First-principles data

Compound  Space group  Case  Functional  Remark  Result  observed
PtNiGe2  Pmn21  (100) surface, 3.7 Å film  DFT-PBE  -  vacuum work function 4.90 eV  -
SnSeTe  -  As on the Se site in a sheet, x_As = 14.3%  DFT-PBEsol  -  density of states within about 0.4 eV of the Fermi energy 0.396 states/eV per atom  -
(010)-oriented TiZnO3 surface  Pna2_1  film 7.6 angstroms in thickness  DFT-PBE  -  E_surf 0.92 J m⁻²  -
(100)-oriented BiInAg surface  Imm2  film 6.4 angstroms in thickness  DFT-r2SCAN  doubtful: it includes the strain energy of another functional's geometry  E_surf 0.28 J m⁻²  -
(100)-oriented monoclinic Ga2O3 surface  -  film 18.2 angstroms in thickness  RPBE  -  theoretical minimum direct energy gap 2.057 eV  bulk Ga2O3 (β, C2/m): smallest direct gap = 4.9 eV (ARPES)
Na3HF2  C2/m  -  HSE06@PBE  -  theoretical band gap 5.34 eV  -
Mo7W  Im-3m  Au substituting for W, 1 in 4  DFT-PBEsol  doubtful: the average over energy may be far from the value at the Fermi level itself, and can even change the other way  density of states within about 0.4 eV of the Fermi energy 0.676 states/eV per atom  -
(111)-oriented fluorite-type CoSi2 surface  -  film 18.4 angstroms in thickness  DFT-PBE  doubtful: the run may have ended in a false, metastable or unconverged electronic or spin state  vacuum work function 5.15 eV  CoSi2 (Fm-3m): work function = 4.4 eV